First-principles data

Pmn21 WTe2(001) on P-4m2 InGaSb2(100) [zincblende (110)] | r²SCAN+rVV10 with HSE06 band edges (remark: this method failed a lab check: a barrier's change between two metals on one substrate) | electron Schottky barrier 0.16 eV | hole Schottky barrier -0.05 eV
Zn0.125Cd0.1875Mg0.6875Se/AlPSb (Sb content 56.25%) interface, pseudomorphic on InP(110) | HSE06 + spin-orbit coupling | valence-band offset (Zn0.125Cd0.1875Mg0.6875Se minus AlP0.4375Sb0.5625) -1.758 eV | calculated energy gap of Zn0.125Cd0.1875Mg0.6875Se 2.863 eV | calculated energy gap of AlP0.4375Sb0.5625 1.420 eV